Computed values

Y₃BeB₅ (space group P6̄2m, hexagonal); DFT (PBE); volume 13 Å³ per atom
IrSn₂ (space group Fm3̄m, cubic), spin polarization neglected; DFT (r2SCAN); shear modulus 34 GPa; Young's modulus 95 GPa